Calculated properties

## (112) D022 TaAl$_3$ surface
PET-MAD, on structures that it relaxed and DFT didn't results
remark: on (112), with the saddle 0.14 eV below the gas
MLIP activation barrier E$_a$ for H$_2$O dissociation from the gas phase at MLIP-optimized geometries: 0.00 eV

## Ta$_6$V$_3$Ni$_3$C$_2$ in Imm2, No. 44
r²SCAN results
cell volume per atom: 13.5 Å³/atom

## Sr$_6$Co$_5$O$_{15}$ in R32, No. 155
r²SCAN results
mass per unit volume: 5.49 g/cm3
ΔE vs. competing phases: -1 meV/atom
cohesive energy: 5.14 eV per atom
DOS at E$_F$: 0.26 per eV per atom

## Zr5N2 in C2/c, (510) surface
learned potential, on a structure that it relaxed and DFT didn't results
MLIP adsorption energy of H (MLIP-relaxed structure, no DFT relaxation): -1.33 eV